Compound & Space group & Theory & Shear modulus [GPa] & Young's modulus [GPa] \\
\hline
Be1 Hg1 Te4 Zn2 & P-42m & r2SCAN+rVV10 & 23 & 61 \\
H13 Mn3 O17 P7 & P1 & r2SCAN+U+rVV10 & 7 & 16 \\
Gd1 Li1 N4 Si2 & I-4 & r2SCAN & 80 & 203 \\
Mo1 O6 Te1 & P2/c & r2SCAN+U & 86 & 190 \\